Computed values

## *RuF2 + *H → *RuF + *HF on Ru(0001)
rev-vdW-DF2 results
remark: a lower path, on which other bonds change too, may exist
Ru-F separation at the saddle point for the dissociating bond: 2.21 angstrom
fluorine-hydrogen distance in the activated complex (bond being formed): 1.33 angstrom
absolute value of the transition-state imaginary frequency, frozen slab: 1123 cm^-1
net QTAIM charge on the adsorbate in the transition state: -0.37 e
change in forward activation energy on including zero-point energy: -0.10 eV